DFT results

alpha-Ta2C (space group P-3m1), neutral Ta vacancy, 27-atom cell, Ta-rich
functional: GGA-PBEsol
formation energy: 5.4 eV

L10 iron platinum, neutral iron-on-platinum antisite (FePt), platinum-rich, 32 atoms/cell
functional: GGA-PBEsol
formation energy: 1.2 eV

ilmenite-type manganese metagermanate (space group R-3), neutral germanium-site vacancy (VGe), 40-atom supercell, elemental reference states
functional: GGA-PBEsol
formation energy: 2.0 eV

Mg2SSe (space group R3m), neutral magnesium-site vacancy (VMg) (next to 3 S and 1 Se), 32-atom supercell, elemental reference states
functional: LAK
remark: doubtful: it includes the strain energy of another functional's geometry
formation energy: 6.3 eV